Calculated properties

| crystal | method | E_coh [eV atom⁻¹] |
|---|---|---|
| A15 Nb3Pb | r2SCAN meta-GGA | 5.50 |